Compound; Case; Functional; Remark; Result
gas-phase HI activation by Co(CO)3 through oxidative addition to yield CoHI(CO)3; -; PBE0-D3(BJ)//ωB97X-D3(BJ); "the same calculation in ωB97M-V missed its lab check on transition metals' reaction enthalpies; the path may end in a higher isomer of the product"; reaction enthalpy ΔHr (298 K) -96.2 kJ mol⁻¹
the gas-phase ligand exchange Mo(CH2CHCH2)Cp(CO)2 + AlH3 → MoHCp(CO)2 + AlH2(CH2CHCH2); -; ωB97M-V//ωB97X-D3(BJ); not checked against measurements; "reaction enthalpy ΔHr (298 K) 120.6 kJ mol⁻¹; reaction Gibbs energy ΔrG at 100 °C and 1 bar 101.2 kJ mol⁻¹; reaction Gibbs energy ΔrG at 200 °C and 1 bar 95.7 kJ mol⁻¹; reaction Gibbs energy ΔrG at 300 °C and 1 bar 90.2 kJ mol⁻¹; reaction Gibbs energy ΔrG at 400 °C and 1 bar 84.7 kJ mol⁻¹"
gas-phase reaction AlBrI2 → AlBrI + I; -; ωB97M(2)//PBE0-D3(BJ); not checked against measurements; heat of reaction, ΔH, at 298 K 326.8 kJ mol⁻¹
gas-phase reaction InMe2(StBu) → InMe2(SH) + Me2C=CH2; -; PBE0-D3(BJ); not checked against measurements; "ΔrH(298 K) 72.2 kJ mol⁻¹; ΔS of reaction at T = 298 K and p = 1 bar 188 J/(mol K)"
vapor-phase conversion of NbBr5 and AlI3 into NbBr4I and AlBrI2 by exchange of ligands; -; PBE0-D3(BJ)//ωB97X-D3(BJ); not checked against measurements; reaction enthalpy ΔHr (298 K) -1.7 kJ mol⁻¹
vapor-phase conversion of GeCl4 and AlI3 into GeCl3I and AlClI2 by exchange of ligands; -; PW6B95-D3(BJ)//ωB97X-D3(BJ); not checked against measurements; reaction enthalpy ΔHr (298 K) -18.4 kJ mol⁻¹
homogeneous gas-phase ligand metathesis HfI4 + SiH3N(CH3)2 → Hf(N(CH3)2)I3 + SiH3I; -; CCSD(T)//ωB97X-D3(BJ); not checked against measurements; reaction enthalpy ΔHr (298 K) 11.6 kJ mol⁻¹
gas-phase reaction Mo(CH2CHCH2)4 → Mo(CH2CHCH2)3 + CH2CHCH2; -; r²SCAN-D4//PBE0-D3(BJ); not checked against measurements; heat of reaction, ΔH, at 298 K 173.0 kJ mol⁻¹
Cu(C2H5)(acac) + Zn(C2H5)(acac) product channel of the gas-phase Cu(acac)2 + Zn(C2H5)2 reaction; acac: acetylacetonate; ωB97M-V//ωB97X-D3(BJ); not checked against measurements; "reaction enthalpy ΔHr (298 K) 12.6 kJ mol⁻¹; reaction Gibbs energy ΔrG at 100 °C and 1 bar 2.9 kJ mol⁻¹; reaction Gibbs energy ΔrG at 200 °C and 1 bar 0.4 kJ mol⁻¹; reaction Gibbs energy ΔrG at 300 °C and 1 bar -2.2 kJ mol⁻¹; reaction Gibbs energy ΔrG at 400 °C and 1 bar -4.8 kJ mol⁻¹"
gas-phase reaction Al(CH3)2Cl → Al(CH3)Cl + CH3; -; r²SCAN-D4//PBE0-D3(BJ); not checked against measurements; heat of reaction, ΔH, at 298 K 320.3 kJ mol⁻¹
gas-phase reaction SiHMe(OEt)2 → Si(OEt)2 + CH4; -; ωB97M-V//PBE0-D3(BJ); -; "ΔrH(298 K) 123.4 kJ mol⁻¹; Gibbs free energy of reaction at 298 K and 1 bar 81 kJ mol⁻¹; Gibbs free energy of reaction at 500 K and 1 bar 52 kJ mol⁻¹; Gibbs free energy of reaction at 700 K and 1 bar 24 kJ mol⁻¹"
gas-phase reaction BF3 → BF2 + F; -; RPBE//PBE0-D3(BJ); not checked against measurements; heat of reaction, ΔH, at 298 K 670.2 kJ mol⁻¹
gas-phase reaction Nb(CH3O)5 → Nb(CH3O)4 + CH3O; -; r²SCAN-D4//PBE0-D3(BJ); not checked against measurements; heat of reaction, ΔH, at 298 K 370.0 kJ mol⁻¹
gas-phase reaction CH3C(O)CHO → CH3CO + HCO; -; PBE0-D3(BJ); not checked against measurements; "heat of reaction, ΔH, at 298 K 296.7 kJ mol⁻¹; molar reaction entropy at 298 K, 1 bar 179 J/(mol K)"
gas-phase reaction Al(CH3)Cl2 → AlCl2 + CH3; -; rev-vdW-DF2//PBE0-D3(BJ); not checked against measurements; heat of reaction, ΔH, at 298 K 329.9 kJ mol⁻¹
gas-phase oxidative addition Ru(PhEt) + SiH2Cl2 → RuH(SiHCl2)(PhEt); PhEt: ethylbenzene; PW6B95-D3(BJ)//ωB97X-D3(BJ) (ωB97X-V for some structures); the same calculation in ωB97M-V missed its lab check on transition metals' reaction enthalpies; reaction enthalpy ΔHr (298 K) -252.6 kJ mol⁻¹
gas-phase reaction Ir(thd)(cod) + H2 → IrH(cod) + Hthd; cod: 1,5-cyclooctadiene, thd: 2,2,6,6-tetramethyl-3,5-heptanedionato; PBE0-D3(BJ); not checked against measurements; "ΔrH(298 K) 179.9 kJ mol⁻¹; ΔS of reaction at T = 298 K and p = 1 bar 93 J/(mol K)"
the gas-phase ligand exchange CuCl + Al(CH3)3 → Cu(CH3) + Al(CH3)2Cl; -; r²SCAN-D4//ωB97X-D3(BJ); not checked against measurements; reaction enthalpy ΔHr (298 K) -46.4 kJ mol⁻¹
gas-phase reaction Ti(N(CH3)2)3Cp → Ti(N(CH3)2)2Cp + N(CH3)2; -; r²SCAN-D4//PBE0-D3(BJ); not checked against measurements; heat of reaction, ΔH, at 298 K 270.5 kJ mol⁻¹
gas-phase reaction cyclo[CH(CH3)CH2CH2CH2CH2] → cyclo[C(CH3)CH2CH2CH2CH] + H2; -; ωB97M(2)//PBE0-D3(BJ); not checked against measurements; heat of reaction, ΔH, at 298 K 108.5 kJ mol⁻¹
gas-phase reaction GeH3Cl → GeH2 + HCl; -; PBE0-D3(BJ); not checked against measurements; "ΔrH(298 K) 220.6 kJ mol⁻¹; ΔS of reaction at T = 298 K and p = 1 bar 143 J/(mol K)"
gas-phase reaction Hf(NMe2)3(NEtMe) → Hf(NHMe)(NMe2)3 + C2H4; -; r²SCAN-D4//PBE0-D3(BJ); not checked against measurements; ΔrH(298 K) 90.6 kJ mol⁻¹
gas-phase reaction Al(MeCp)(CH3)2 → Al(MeCp)(CH3) + CH3; -; PBE0-D3(BJ); not checked against measurements; "heat of reaction, ΔH, at 298 K 310.2 kJ mol⁻¹; molar reaction entropy at 298 K, 1 bar 166 J/(mol K)"
gas-phase reaction Hhfac → CF3C(OH)CHCO + CF3; Hhfac: hexafluoroacetylacetone (enol), hfac: hexafluoroacetylacetonate; PBE0-D3(BJ); not checked against measurements; "heat of reaction, ΔH, at 298 K 357.9 kJ mol⁻¹; molar reaction entropy at 298 K, 1 bar 213 J/(mol K)"
gas-phase reaction Ru(Me-amd)2(CO)2 → Ru(Me-amd)2(CO) + CO; Me-amd: N,N'-dimethylacetamidinate; rev-vdW-DF2//PBE0-D3(BJ); the same calculation in ωB97M-V missed its lab check; heat of reaction, ΔH, at 298 K 201.9 kJ mol⁻¹
the gas-phase silylation Rh(EtCp)(chd) + SiH4 → Rh(SiH3)(chd) + EtCpH; EtCpH: 1-ethylcyclopentadiene, chd: 1,3-cyclohexadiene; ωB97M-V//ωB97X-D3(BJ); not checked against measurements; "reaction enthalpy ΔHr (298 K) 195.9 kJ mol⁻¹; reaction Gibbs energy ΔrG at 100 °C and 1 bar 169.9 kJ mol⁻¹; reaction Gibbs energy ΔrG at 200 °C and 1 bar 162.9 kJ mol⁻¹; reaction Gibbs energy ΔrG at 300 °C and 1 bar 155.9 kJ mol⁻¹; reaction Gibbs energy ΔrG at 400 °C and 1 bar 148.9 kJ mol⁻¹"
gas-phase reaction AlH2Br → AlH2 + Br; -; PBE0-D3(BJ); not checked against measurements; "heat of reaction, ΔH, at 298 K 422.2 kJ mol⁻¹; molar reaction entropy at 298 K, 1 bar 124 J/(mol K)"
the gas-phase reaction Ru(cymene)(chd) → Ru(chd) + cymene; chd: 1,3-cyclohexadiene, cymene: p-cymene; rev-vdW-DF2//PBE0-D3(BJ); not checked against measurements; heat of reaction, ΔH, at 298 K 316.2 kJ mol⁻¹
the gas-phase ligand exchange SiH3N(CH3)2 + AlI3 → SiH2IN(CH3)2 + AlHI2; -; PW6B95-D3(BJ)//ωB97X-D3(BJ); not checked against measurements; reaction enthalpy ΔHr (298 K) 40.9 kJ mol⁻¹
the gas-phase ligand exchange MoOCl4 + SiH2Cl2 → MoH(O)Cl3 + SiHCl3; -; r²SCAN-D4//ωB97X-D3(BJ); not checked against measurements; reaction enthalpy ΔHr (298 K) -28.1 kJ mol⁻¹
the gas-phase reaction Rh(EtCp)(C2H4)2 + H2 → RhH(C2H4)2 + EtCpH; -; r²SCAN-D4//PBE0-D3(BJ); not checked against measurements; ΔrH(298 K) 168.7 kJ mol⁻¹
gas-phase silyl group transfer between Rh(CH2CHCH2)3 and Si2H6 producing Rh(CH2CHCH2)2(SiH3) and SiH3CH2CHCH2; -; ωB97M-V//ωB97X-D3(BJ); not checked against measurements; "reaction enthalpy ΔHr (298 K) -56.8 kJ mol⁻¹; reaction Gibbs energy ΔrG at 100 °C and 1 bar -68.1 kJ mol⁻¹; reaction Gibbs energy ΔrG at 200 °C and 1 bar -70.6 kJ mol⁻¹; reaction Gibbs energy ΔrG at 300 °C and 1 bar -73.0 kJ mol⁻¹; reaction Gibbs energy ΔrG at 400 °C and 1 bar -75.2 kJ mol⁻¹"